With rev-vdW-DF2//r2SCAN+rVV10, we obtain for the reaction O-[C4H12NSi]* + HfCl4 → O-HfCl3* + [C4H12NSi]Cl at a full inhibitor layer of bis(dimethylamino)dimethylsilane (bound by SiMe2(NMe2)2 + H* → SiC4H12N* + C2H7N; 2.1 per nm²), less one molecule per cell, on amorphous SiO2 with 4.1 OH per nm² (1.45 nm² cell) (remark: not checked against measurements; one patch of a glass that a learned potential made; the reference layer relaxed to a lower form; the slab has a lower form) a transition-state energy (relative to the separated reactants) of 0.80 eV, an activation barrier (from the adsorbed state) of 1.62 eV, a reaction energy (from the separated reactants to the adsorbed products) of -0.06 eV and a reaction energy (from the separated reactants to the separated products) of 0.02 eV.
Calculations on the reaction [C11H19O2]* + MoO2Cl2 → Cl* + [C11H19O2]MoO2Cl at a full inhibitor layer of 2,2,6,6-tetramethyl-3,5-heptanedione (enol) (bound by Hthd + NH2* → C11H19O2* + NH3; 1.7 per nm²) on NH₂/NH-terminated amorphous Si₃N₄ (4.3 NH₂/nm², 4.3 NH/nm²) (in-plane cell area 1.16 nm²) with HSE06-D3(BJ)//r2SCAN+rVV10 (remark: not checked against measurements; from a constrained structure, not a true saddle; its edge-sharing tetrahedra may be unusually reactive; one patch of a glass that a learned potential made; the slab has a lower form) yield a transition-state energy (relative to the separated reactants) of 2.91 eV and an activation barrier (from the adsorbed state) of 3.38 eV.
With r2SCAN+rVV10, we obtain for the reaction [C8H18O3P]H* + HfCp(NMe2)3 → [C8H18O3P]Hf(C5H5)(NMe2)2* + HNMe2 (HfCp(NMe2)3 = (cyclopentadienyl)tris(dimethylamido)hafnium) at a full inhibitor layer of octylphosphonic acid (bound by OctPO3H2 → PC8H18O3* + ½ H2; 5.4 per nm²) on bare W(110) (1.48 nm² cell) (remark: not checked against measurements; from a constrained structure, not a true saddle) a transition-state energy (relative to the separated reactants) of 8.98 eV and an activation barrier (from the adsorbed state) of 9.55 eV.
Calculations on the reaction O-H* + Ru(tmm)(CO)3 → O-Ru(CO)3(tmm·H)* (Ru(tmm)(CO)3 = tricarbonyl(trimethylenemethane)ruthenium) at a full inhibitor layer of trimethoxy(propyl)silane (bound by Si(nPr)(OMe)3 + H* → SiC5H13O2* + CH4O; 2.5 per nm²), less one molecule per cell, on non-crystalline HfO₂ with 6.7 surface OH groups per square nanometer (in-plane cell area 1.19 nm²) with ωB97M-V//r2SCAN+rVV10 (remark: not checked against measurements; one patch of a glass that a learned potential made) yield a transition-state energy (relative to the separated reactants) of 1.05 eV, an activation barrier (from the adsorbed state) of 1.78 eV and a shift of the transition-state energy by the inhibitor (inhibited less uninhibited surface, each at its best site) of 0.49 eV.
Calculations on the reaction O-H* + MoCp2H2 → O-MoH2(C5H5)* + CpH (MoCp2H2 = bis(cyclopentadienyl)dihydridomolybdenum) at a full inhibitor layer of bis(dimethylamino)dimethylsilane (bound by SiMe2(NMe2)2 + H* → SiC4H12N* + C2H7N; 1.8 per nm²) on amorphous Al2O3 with 7.2 OH per nm² (1.11 nm² cell) with r2SCAN+rVV10 (remark: not checked against measurements; one patch of a glass that a learned potential made; the slab has a lower form) yield a transition-state energy (relative to the separated reactants) of 1.98 eV, an activation barrier (from the adsorbed state) of 2.57 eV, a shift of the transition-state energy by the inhibitor (inhibited less uninhibited surface, each at its best site) of 1.37 eV, a reaction energy (from the separated reactants to the adsorbed products) of 1.16 eV and a reaction energy (from the separated reactants to the separated products) of 1.41 eV.
Calculations on the reaction RuO4 → RuO3* + O* at a full inhibitor layer of pyridine (bound by pyridine → pyridine*; 2.5 per nm²), less one molecule per cell, on pristine Ru(0001) (in-plane cell area 1.57 nm²) with r2SCAN+rVV10 (remark: not checked against measurements; from a constrained structure, not a true saddle) yield a transition-state energy (relative to the separated reactants) of -5.55 eV and a shift of the transition-state energy by the inhibitor (inhibited less uninhibited surface, each at its best site) of -0.29 eV.
With rev-vdW-DF2 on r2SCAN+rVV10 geometries, we obtain for the reaction Hf-O + NH3 → Hf-NH2 + H-O of one molecule with one Hf-O bond in HfSiO₄ in non-crystalline form (one 1.97 Å bond screened for low saddle-point and product energies, nearest neighbours 6 O for the attacked Hf and 2 Hf for the leaving O, whose bond angle is 107°) (remark: barely checked against measurements; a learned potential made the glass; other bonds change too; probably about 0.2 eV too low, to judge by coupled cluster on molecules; the search is unsure in glasses with a metal; the attacked bond doesn't fully break) a transition-state energy (relative to the free gas and the empty glass) of 0.28 eV.
Calculations on the reaction Ru(dmbd)(CO)3 → Ru(dmbd)(CO)2* + CO* (Ru(dmbd)(CO)3 = tricarbonyl(2,3-dimethylbutadiene)ruthenium) at a full inhibitor layer of pyridine (bound by pyridine → C5H4N* + ½ H2; 4.5 per nm²), less one molecule per cell, on bare TiN(100) (1.78 nm² cell) with optB88-vdW//r2SCAN+rVV10 (remark: not checked against measurements) yield a transition-state energy (relative to the separated reactants) of 0.83 eV, a shift of the transition-state energy by the inhibitor (inhibited less uninhibited surface, each at its best site) of 1.67 eV and a reaction energy (from the separated reactants to the adsorbed products) of -0.04 eV.
With r2SCAN+rVV10, we obtain for the reaction O-H* + Ru(tmm)(CO)3 → O-Ru(CO)3(tmm·H)* (Ru(tmm)(CO)3 = tricarbonyl(trimethylenemethane)ruthenium) at a full inhibitor layer of (dimethylamino)trimethylsilane (bound by SiMe3(NMe2) + H* → SiC3H9* + C2H7N; 3.4 per nm²), less one molecule per cell, on non-crystalline TiO₂ with 4.1 surface OH groups per square nanometer (in-plane cell area 1.46 nm²) (remark: not checked against measurements; one patch of a glass that a learned potential made) a transition-state energy (relative to the separated reactants) of 0.10 eV, an activation barrier (from the adsorbed state) of 0.70 eV, a shift of the transition-state energy by the inhibitor (inhibited less uninhibited surface, each at its best site) of -0.19 eV and a reaction energy (from the separated reactants to the adsorbed products) of -0.87 eV.
Calculations on the reaction Ru(tmm)(CO)3 → C7H5O3Ru* + H* (by C-H scission; Ru(tmm)(CO)3 = tricarbonyl(trimethylenemethane)ruthenium) at a full inhibitor layer of (dimethylamino)trimethylsilane (bound by SiMe3(NMe2) → SiC5H14N* + ½ H2; 1.8 per nm²) on pristine Pt(111) (in-plane cell area 1.67 nm²) with optB88-vdW//r2SCAN+rVV10 (remark: not checked against measurements; the inhibitors move aside, over an unknown barrier) yield a transition-state energy (relative to the separated reactants) of 1.13 eV, an activation barrier (from the adsorbed state) of 1.78 eV and a shift of the transition-state energy by the inhibitor (inhibited less uninhibited surface, each at its best site) of 3.34 eV.
Calculations on the reaction Zr-O + H2O → Zr-OH + H-O of one molecule with one Zr-O bond in Zr₂Al₂O₇ in non-crystalline form (one representative site: d(Zr–O) = 2.28 Å, attacked Zr neighbors 8 O, leaving O neighbors 2 Al + 2 Zr, ∠Zr–O–X = 99°, 102°, 135° from this bond) with PBE0-D3(BJ) on r2SCAN+rVV10 geometries (remark: barely checked against measurements; a learned potential made the glass; other bonds change too; probably about 0.2 eV too low, to judge by coupled cluster on molecules; the search is unsure in glasses with a metal; the highest of 2 saddles; the attacked bond doesn't fully break; a higher saddle may lie on the way) yield a transition-state energy (relative to the free gas and the empty glass) of 2.01 eV and an activation barrier (from the molecule's lowest state beside the bond) of 0.20 eV.
Calculations on the reaction Si-C + CH3OH → Si-OCH3 + H-C of one molecule with one Si-C bond in hydrogenated amorphous silicon carbonitride (SiCN:H) with 39% H (modelled as Si36N22C28H54) (lowest found in a search over such bonds) with r2SCAN+rVV10 (remark: barely checked against measurements; the glass is a bond-switching model; probably about 0.2 eV too low, to judge by coupled cluster on molecules) yield a transition-state energy (relative to the free gas and the empty glass) of 0.34 eV.